{"formula": "bare p(2×2) buckled-dimer (100) surface of silicon modified by adding 3.4 HF per square nanometer", "case": "recoil ejection of SiF from the surface, single 8.667 eV recoil event, entire SiF fragment knocked perpendicularly away from the surface, initially held by 3 Si–Si bonds with its Si atom 1.51 Å lower than the highest atom, lateral cell area 1.18 nm², 0 K", "xc": "r2SCAN molecular dynamics", "kinetic energy of SiF along the surface normal at t = 100.3 fs [eV]": 1.07, "kinetic energy of SiF along the surface normal at t = 127.3 fs [eV]": 0.73, "kinetic energy of SiF along the surface normal at t = 158.8 fs [eV]": 0.55}